Simulation summary

Crystal  Case  Method  Remark  Result
Ru(0001), with a quarter layer of O in hcp hollows (2×2)  C atom (in C10H9Ru; bonded to H, 2 C and Ru; one of 8 alike) of the adsorbed product of the step RuCp2 → C10H9Ru* + H* (RuCp2 dissociates at a C-H bond of a ring), coverage 0.99 per nm²  PBEsol ΔSCF on r2SCAN+rVV10 geometries  not checked against measurements; the product may have lower forms; the hole is probably overscreened in this small cell; a charge-transfer final state, so the main line may lie higher  ΔBE(C 1s) vs. C bonded to H, 2 C and Ru in RuCp2(g) after adding Φ of the adsorbate-free surface -0.09 eV
α-quartz SiO₂(0001) with a geminal silanol density of 9.7 nm⁻²  C atom (in CF2; bonded to 2 F, and to O and Si of the surface) of reacted CF2 (turned into CHF2O (with OH from the slab, on Si)), coverage 0.70 per nm²  r2SCAN ΔSCF on r2SCAN+rVV10 geometries  not checked against measurements; other products may be lower  ΔBE(C 1s) vs. gas-phase CF₂ (reference C bonded to 2 F) -2.22 eV; initial-state C 1s chemical shift referenced to C bonded to 2 F atoms in the free CF₂ molecule 0.19 eV; final-state relaxation contribution to the C 1s chemical shift from carbon bonded to 2 fluorine atoms in the free CF₂ molecule -2.41 eV